Calculations on Tc on Ga's site in monoclinic Ga2O3 (charge +1, spin 3/2, on the Ga site with 6 O at a mean 2.00 Å, about Cs symmetry, nucleus: Tc with 6 O at 1.97 to 2.05 Å, part of the defect and with the most spin) with PBEsol on HSE06 geometries (remark: transition-metal guests' couplings missed their lab check; the orbital term is left out, and may be large) yield a ⁹⁹Tc Fermi-contact hyperfine constant of -224 MHz and a ⁹⁹Tc dipolar hyperfine constant b (A∥ = a + 2b) of 5.12 MHz.
With r2SCAN on HSE06 geometries, we obtain for Tc on Zr's site in monoclinic ZrO2 (space group P21/c) (charge -3, spin 1, about C1 symmetry, nucleus: Tc with 4 O at 1.98 to 2.13 Å and 2 Zr at 2.71 to 2.75 Å, part of the defect and with the most spin) (remark: transition-metal guests' couplings missed their lab check; this charge is never the stable one; the ground state is unsure; the orbital term is left out, and may be large) a ⁹⁹Tc Fermi-contact hyperfine constant of -315 MHz and a ⁹⁹Tc dipolar hyperfine constant b (A∥ = a + 2b) of 58.0 MHz.